DFT results

formula & symmetry & system & method & calculated band-gap energy [eV] & observed \\
\hline
magnesium ruthenium phosphide Mg$_2$Ru$_2$P & #127 & (100)-oriented surface, film thickness 9.0 Å & r2SCAN+SOC & 0.00 & - \\
indium gallium antimonide In$_5$GaSb$_6$ & #5 & (100)-oriented surface, film thickness 6.8 Å & HSE06 & 0.77 & - \\
iodide of Millon's base (Hg$_2$NI) & - & - & SOGGA & 0.62 & - \\
potassium bismuth telluride KBiTe$_2$ & #166 & - & HSE06 & 1.61 & - \\
Au5Ag2Al & Pbam & (100) surface, 14.0 Å film & HSE06 & 0.00 & - \\
Ti-Rh compound TiRh$_5$ & #65 & (100)-oriented surface, film thickness 3.8 Å & LDA & 0.00 & - \\
Bi2Ge2O7 & C2/m & - & GW (G0W0 from r2SCAN) & 3.37 & - \\
CoPS & #14 & (010)-oriented surface, film thickness 13.4 Å & r²SCAN & 0.26 & bulk CoPS (pyrite-type derivative, tetragonal): band gap 0.4 eV (298 K) \\